Computed values

C dangling bond (backed by three Si) with added SH near the interface of SiO2 on the polar faces of 4H-SiC, 0.9 Å from the SiO2/4H-SiC(000-1) C-face interface (interface 2), on the 4H-SiC side
functional: HSE
remark: one site in one model
net spin moment (charge state +2): 0.00 μB

V_O + H + F complex near the a-SiO2/a-InGaZnO4 interface, 1.3 Å into the a-InGaZnO4 from interface 1
functional: HSE
remark: one site in one model
net spin moment (charge state +2): 0.00 μB